Simulation summary

r2SCAN on r2SCAN+rVV10 geometries run on (2×2)-O/Ru(0001) (0.25 ML, hcp hollow), reacted Sn(NMe2)4 (split into C6H18N3Sn (on Ru) and C2H6N (on Ru)), coverage 0.99 per nm² (remark: other products may be lower) finished: post-adsorption work function φ = 3.86 eV
HSE06 run on β-trisilicon tetranitride, N-site P, charge -1, spin 1/2, on the N site with 3 Si at a mean 1.74 Å, about C1 symmetry, nucleus: P with 3 Si at 2.08 to 2.18 Å, part of the defect, 2.18 Å from the atom with the most spin (remark: this charge is never the stable one; the isotropic part lacks core polarization) finished: ³¹P Fermi contact hyperfine constant = 17.9 MHz, b(³¹P) (A∥ = a + 2b) = 2.21 MHz
PBEsol ΔSCF on r2SCAN+rVV10 geometries run on surface of dried amorphous SiO2, with exposed Si atoms under strain and 1.4 free OH per square nanometre, surface Si atom (bonded to 3 O, and to C of the adsorbate; 1.4 Å below the adsorbate-free surface's top heavy atom) beside reacted GaMe3 (split into C2H6Ga (on O) and CH3 (on Si)), coverage 0.69 per nm² (remark: its lab check passed, but had no case like this; one small patch, and a learned potential made the glass; the surface is metastable, as it has a lower form; other products may be lower) finished: silicon 2p3/2 ionisation energy referred to the adsorbate-free surface's vacuum level after calibration against a single measured line = 108.10 eV, Si 2p3/2 core-level shift with respect to the substrate line = -0.47 eV
transition-state theory on RPBE//r2SCAN+rVV10 run on Si(100)-(2×1):H with one H on each dimer atom, etch step (*Ge)(*Si)(*SiH)SiF + HF(g) → (*Ge)(*Si)SiF2 + *SiH2 (HF breaking the Si-Si dimer bond; Ge in place of one of the site's Si neighbours), 1.18 nm² cell (remark: r2SCAN+rVV10 missed its lab check on barriers) finished: log10 of the rate per empty site in s⁻¹ for gas-phase reactant at 1 Torr crossing the barrier at 25 °C = -20.1, log10 of the rate per empty site in s⁻¹ for gas-phase reactant at 1 Torr crossing the barrier at 250 °C = -10.1, log10 of the rate per empty site in s⁻¹ for gas-phase reactant at 1 Torr crossing the barrier at 600 °C = -4.7
optB88-vdW//rev-vdW-DF2 run on reaction Ti(C6H6)2* → Ti(cyclo[CCHCHCHCHCH])(C6H6)* + H* on Si-terminated C49-TiSi2(021) (axes a < c < b) (remark: this method puts whole depositions too far uphill) finished: surface reaction energy ΔE, each adsorbate in its own cell = -1.35 eV
r2SCAN run on monoclinic hafnium dioxide (P2_1/c), defect pair of an O self-interstitial and Hf-site Zr, charge 0, at a 3-fold site of O, C1 symmetry, atom: the defect's O, with 1 O, 1 Zr and 2 Hf as neighbours finished: largest wavenumber from the one-atom partial Hessian (rest of the lattice frozen) = 679 cm⁻¹, second-highest vibrational wavenumber from the single-atom partial Hessian (all other atoms frozen) = 414 cm⁻¹, single-atom vibrational frequency in the softest direction with all other atoms frozen = 286 cm⁻¹
r2SCAN run on amorphous InGaZnO4, O atom (of those within 4 Å) whose 1s level changes most at an O vacancy (charge +2) (remark: such values missed their lab check; a learned potential made the glass; some sites include a lasting rearrangement of the glass) finished: average absolute ¹⁷O quadrupole coupling constant C_Q for the 3 sites where O is bonded to 1 In and 2 Zn = 3.81 MHz
ωB97M-V//ωB97X-D3(BJ) run on loss of NH2 from TaO(NH2) to give TaO in the gas phase (remark: not checked against measurements; spin-contaminated) finished: bond dissociation energy at 0 K = 4.04 eV